Q: What does r2SCAN give for NiZrP2 (100) (P4/nmm) (7.2 Å slab)?
A: The vacuum work function is 4.58 eV.

Q: What does HSE06 give for the (110) surface of MnFePtNi3 (P4mm) (5.6 Å film)?
A: The vacuum work function is 4.41 eV.

Task: estimate the r2SCAN result for RuRhPtAl3 (010) (Amm2) (8.3 Å slab).
Answer: vacuum work function 4.86 eV

Q: What does PBEsol give for a thin (100)-oriented layer of TaWMo (thickness ~13 Å, Nb replacing the outermost Mo atoms)?
A: The vacuum work function is 4.18 eV.

Task: estimate the HSE06 result for La2Ni2Au (100) (Cmmm) (7.8 Å slab).
Answer: vacuum work function 3.13 eV

Task: estimate the PBEsol result for Ni7In3 (100) (C2/m) (19.5 Å slab).
Answer: vacuum work function 4.40 eV

Q: What does PBEsol give for Pt2Au2Cu3 (010) (P-1) (10.7 Å slab)?
A: The vacuum work function is 5.25 eV.

Q: What does HSE06 give for the (010) surface of Ba2CaTaO6 (C2/m) (8.9 Å film)?
A: The vacuum work function is 6.31 eV.

Q: What does PBEsol give for barium vanadium sulfide (110) (C222_1) (22.9 Å slab)?
A: The vacuum work function is 3.45 eV.

Task: estimate the r2SCAN result for a (110) film of Y3ScIn4 (about 10 Å thick).
Answer: vacuum work function 3.55 eV

Q: What does GAM give for a 2D slab of HfSTe?
A: The vacuum work function is 4.76 eV.

Q: What does HISS give for Au3Ag2In (100) (Pmmn) (9.6 Å slab)?
A: The vacuum work function is 4.82 eV.